First-principles data

Compound & Space group & Method & Result \\
\hline
Ca$_{2}$Tl$_{2}$Te$_{3}$ & R$\bar{3}$m & r²SCAN+rVV10 & net spin moment 0.0 μB per atom \\
Zr$_{3}$Ge$_{2}$AsSeS$_{2}$ & Pmmn & r²SCAN & mass density 6.36 g cm⁻³; energy relative to the most stable decomposition products 43 meV per atom; E$_{coh}$ per atom 5.26 eV atom⁻¹; electronic density of states at the Fermi level N(E$_{F}$) 0.27 per eV per atom \\